crystal & space group & system & theory & remark & hole mass (harmonic mean over directions) [m_e] \\
\hline
spinel ZnAl$_{2}$S$_{4}$ & - & -0.8% uniaxial strain along [110] & PBE+rVV10L & - & 0.623 \\
rhombohedral Sc$_{2}$InGaO$_{6}$ & R3 & +4.5% shear strain between [0001] and [11-20] & LDA & doubtful & 1.814 \\